NaSi₆N₄ (Cc, No. 9); r2SCAN; theoretical band gap 1.21 eV